DFT results

Calculations on an O atom (neighbours Ga at 1.82 Å (which has 4 O), Ga at 1.83 Å (4 O), Zn at 2.11 Å (4 O)) in amorphous In-Ga-Zn oxide (In:Ga:Zn = 1:3:2) (defect-free, quenched sample 2, 1 eV broadening, energy scale calibrated to ZnO's measured peak) with r2SCAN with half a core hole (remark: such values missed their lab check; a learned potential made the glass) yield a rising-edge energy at 0.25 Mb in the O K-edge absorption spectrum of 532.39 eV, a center of gravity of the O K-edge absorption from 528 to 548 eV of 539.17 eV, an energy of the 1st of 5 peaks in the oxygen K-edge X-ray absorption spectrum of 534.7 eV, an O K-edge XAS peak position (peak 2 of 5) of 536.6 eV, an O K-edge absorption peak energy (3rd of 5 peaks) of 538.8 eV and a location of the 4th of 5 maxima in the O K-edge absorption cross-section of 542.6 eV. Calculations on the elementary step CH3NHCH2CH2N(CH3)CH3* → CH3N(CH3)CH2CH2NCH3* + H* at the Ni/Si-terminated (111) surface of NiSi with rev-vdW-DF2 (remark: not checked against measurements) yield a surface reaction energy ΔE, each adsorbate in its own cell of -0.67 eV. Calculations on a Si atom (bonded to 1 H at 1.48 Å and 3 Si at 2.31 to 2.33 Å; bonded to the added H; 5.4 Å into the Si from the interface) at a Si vacancy with added 2 H (charge 0; 4.3 Å into the Si from the interface) in a stack of Si3N4 on (001)-oriented Si with PBEsol ΔSCF on HSE06 geometries (remark: atoms' shifts narrowly missed their lab check; one small model of the interface; the frozen core made Si's shifts 12% too large in test molecules) yield a XPS binding-energy shift of Si 2p from the same atom's defect-free value of -0.15 eV, an initial-state Si 2p binding energy shift relative to the same atom in the defect-free structure of -0.31 eV and a final-state component of the Si 2p CLS vs. the same atom in the defect-free cell of 0.16 eV. With HSE06 on r2SCAN+rVV10 geometries, we obtain for wurtzite ZnO doped with 41.7% Be on the cation sites (unstressed, one Zn28Be20O48 SQS, uniform polarity inversion across the flat-layer hexagonal state) a calculated band gap (at the transition state) of 3.95 eV. Calculations on gaseous ScMe3⁻ (doublet, anion of: trimethylscandium) with ωB97X-D3(BJ) yield a Hirshfeld charge on Sc of 0.15 e, a charge per CH3 ligand (Hirshfeld) of -0.39 e, a Hirshfeld N_α − N_β for the Sc atom of 0.90 and a Hirshfeld spin population per CH3 ligand of 0.04. Calculations on Mg-site Cu (Cu(Mg)) in magnesium aluminate spinel (#227) with DD-RSH-CAM yield a Cu–O nearest-neighbour bond length for charge +3 of 1.78 Å, a Cu off-site displacement, q = +3 of 1.01 Å, a Cu–O nearest-neighbour bond length for charge +1 of 1.86 Å, a Cu off-site displacement, q = +1 of 0.03 Å, a Cu–O nearest-neighbour bond length for charge 0 of 1.93 Å and a Cu off-site displacement, q = 0 of 0.03 Å. Calculations on a neutral Ca atom interacting with a neutral Nb atom in vacuum (lowest potential curve found, separated-atom asymptote set to zero) with scalar-relativistic MP2 (remark: not checked against measurements) yield an E_int at R = 1.5 Å of 14.55 eV, an E_int at R = 1.6 Å of 9.315 eV and an E_int at R = 1.8 Å of 3.696 eV. Calculations on an In atom (neighbours O at 2.09, 2.10, 2.13, 2.14 and 2.15 Å; nearest metal Ga at 3.30 Å; 5.22 Å from the defect) at an O vacancy (charge +1; the missing O was bonded to 1 In, 1 Ga and 2 Zn; nearest metals Zn at 2.1 Å, Zn at 2.1 Å, In at 2.5 Å, Ga at 2.9 Å and Ga at 3.2 Å) in amorphous In-Ga-Zn oxide (In:Ga:Zn = 3:1:2) with DFT-r2SCAN (remark: a learned potential made the glass; it may ionize in a larger cell; this form is never the stable one in HSE06) yield a s contribution to the local spin moment in the PAW sphere of 0.006 electrons, a p-orbital spin population in the atom's PAW sphere of 0.001 electrons and an on-site d spin population (PAW sphere) of 0.001 electrons. With transition-state theory on HSE06-D3(BJ)//r2SCAN+rVV10, we obtain for the etch step (*Si)2Si(OH)2 + HF(g) → (*Si)SiF(OH)2 + *SiH (HF breaking the Si-Si back bond; once the site has reacted with 1 H2O) on Si(100)-(2×1) slab fully H-capped at the dimers, one H per dimer atom (surface area of 1.18 nm² per cell) (remark: r2SCAN+rVV10 missed its lab check on barriers) a log10 of the pseudo-first-order rate constant in s⁻¹ per free site, from the gas at 1 Torr and 25 °C of -17.6, a log10 of the pseudo-first-order rate constant in s⁻¹ per free site, from the gas at 1 Torr and 250 °C of -9.0, a log10 of the pseudo-first-order rate constant in s⁻¹ per free site, from the gas at 1 Torr and 600 °C of -4.3, a log10 k (k in s⁻¹) at 25 °C, starting from the adsorbed state of -13.4, a log10 k (k in s⁻¹) at 250 °C, starting from the adsorbed state of -2.3 and a log10 k (k in s⁻¹) at 600 °C, starting from the adsorbed state of 3.6. With optB88-vdW//rev-vdW-DF2, we obtain for the dissociation of adsorbed CH3CH2CH3 into adsorbed CH3CH2CH2 and H on Ru(0001) (remark: the same calculation in rev-vdW-DF2 missed its lab check) an activation energy (E_a) relative to the adsorbed reactant state of 0.76 eV and a transition-state level on the energy profile, with the gas-phase reactant as zero of 0.29 eV. Calculations on MoO(C2H5)Cl2* → MoOCl2* + C2H5* on Mo(110) with harmonic transition-state theory on rev-vdW-DF2 (remark: this method missed its lab check on barriers; the saddle is mainly another motion than the bond's breaking; further bonds break past the saddle) yield a log10(k_1/s⁻¹), forward step, T = 200 °C of 9.1, a log10(k_1/s⁻¹), forward step, T = 300 °C of 9.7, a log10(k_1/s⁻¹), forward step, T = 400 °C of 10.0 and a lg(k_rev/s⁻¹) at 300 °C, site-normalised, unit coverages of 7.4. Calculations on gaseous ScH2 (name: scandium dihydride) with ωB97M-V//ωB97X-D3(BJ) (remark: spin-contaminated) yield an energy change on structural relaxation of the anion after vertical electron attachment of -0.01 eV. Calculations on an interstitial Ta atom (Ta(i)) in t-zirconium dioxide with DD-RSH-CAM (remark: this charge state isn't settled) yield a Ta–O nearest-neighbour bond length for charge +5 of 1.92 Å, a Ta–O nearest-neighbour bond length for charge +3 of 2.14 Å and a Ta–O nearest-neighbour bond length for charge +1 of 2.15 Å. With DFT-r2SCAN, we obtain for an O atom (bonded to 3 In and 1 Zn; 3.14 Å from the defect) at interstitial H (charge +1; as a hydroxyl; nearest metals In at 2.4 Å, In at 2.7 Å, In at 2.8 Å, In at 2.9 Å and In at 3.3 Å) in amorphous indium zinc oxide with an atomic In:Zn ratio of 2:1 (remark: not checked against measurements; a learned potential made the glass; without the cell's charged background, about 0.2 eV higher per unit of positive charge; with the core hole its sign may differ) an initial-state oxygen 1s core-electron binding energy minus its mean value in the film without defects of 0.13 eV and a defect-induced initial-state shift in the O 1s binding energy of the same atom of 0.04 eV. With PBEsol ΔSCF on HSE06 geometries, we obtain for an O atom (bonded to 1 Si at 1.63 Å and 1 Zr at 2.02 Å with an angle of 164°; at the interface) in a stack of orthorhombic Hf0.5Zr0.5O2(100) slab supported on non-crystalline SiO2 (remark: atoms' shifts narrowly missed their lab check; one small model of the interface; the alloy is an ordered stand-in) an O 1s core-electron binding-energy shift ΔE_b against the site-averaged value inside orthorhombic Hf0.5Zr0.5O2 of 0.38 eV, an initial-state part of the O 1s shift (relative to the mean line inside the orthorhombic Hf0.5Zr0.5O2) of -0.17 eV and a final-state (screening) part of the O 1s shift (relative to the mean line inside the orthorhombic Hf0.5Zr0.5O2) of 0.55 eV. Calculations on a Ga atom (bonded to 4 O; 3.91 Å from the defect) at an O vacancy (charge +2; the missing O was bonded to 2 Ga and 2 Zn; nearest metals Ga at 2.1 Å, Zn at 2.4 Å, Zn at 2.8 Å, Ga at 3.0 Å and Zn at 3.4 Å) in amorphous Ga-Zn oxide (Ga:Zn = 1:2) with HSE06 on r2SCAN geometries (remark: such values missed their lab check; a learned potential made the glass; includes a lasting rearrangement of the glass) yield a ⁷¹Ga quadrupole coupling C_Q (eQV_zz/h) of 24.5 MHz.